DFT results

crystal & symmetry & theory & ΔEf [eV atom⁻¹] \\
\hline
PtAu2Ag4 & Cmmm & MACE-MPA-0 (machine-learned potential) & 0.01 \\